Calculated properties

| Formula | Space group | Functional | Reflectance dip wavelength [nm] | dip reflectivity R_dip [%] |
|---|---|---|---|---|
| Ta4AlC3 MAX phase | - | r2SCAN meta-GGA | 410 | 41 |
| orthorhombic Zr3Rh2Pd | Cmmm | r2SCAN meta-GGA | 470 | 33 |
| MgZn2-type DyMg2 | - | r2SCAN meta-GGA | 550 | 47 |
| Y12Ni6Te | Im-3 | r2SCAN meta-GGA | 720 | 47 |
| monoclinic Ba2SrSn2As4 | C2/m | r²SCAN+rVV10 | 520 | 37 |
| orthorhombic SrAu2Ge | Cmcm | r2SCAN meta-GGA | 650 | 45 |
| Fe6Co2N | I4/mmm | r2SCAN meta-GGA | 410 | 51 |
| monoclinic YMg11Ni | C2/m | r2SCAN meta-GGA | 610 | 70 |
| Sr2Au6Zn3 | R-3c | r2SCAN meta-GGA | 690 | 60 |
| Sc4AuC2Bi | P-6m2 | r2SCAN meta-GGA | 720 | 34 |
| monoclinic Ti6C3O2N | C2/m | r2SCAN meta-GGA | 470 | 24 |
| Mg2As | I4/mmm | r2SCAN meta-GGA | 450 | 42 |
| ScZn2Ga | P4/mmm | r2SCAN meta-GGA | 660 | 50 |
| YScNi2Si4 | Amm2 | r2SCAN meta-GGA | 660 | 47 |
| orthorhombic Mg3Ga8 | Immm | r2SCAN meta-GGA | 740 | 61 |
| rhombohedral BaYTe2 | R-3m | r²SCAN+rVV10 | 650 | 7 |
| cubic Ni4AuIn | F-43m | r2SCAN meta-GGA | 400 | 40 |
| cubic Ba2ZnOsO6 | Fm-3m | r2SCAN meta-GGA | 390 | 21 |
| Mg4NiIn | C2/c | r2SCAN meta-GGA | 600 | 70 |
| hexagonal Y3IrPd2In3 | P-62m | r2SCAN meta-GGA | 510 | 44 |
| rhombohedral Sr4MgGa2 | R-3m | r2SCAN meta-GGA | 630 | 48 |
| tetragonal V5Fe4Co | P4/mmm | r2SCAN meta-GGA | 620 | 50 |
| MgHf2ZrIr4 | R-3m | r2SCAN meta-GGA | 500 | 35 |
| Ta2CSb2 | R-3m | r²SCAN+rVV10 | 430 | 48 |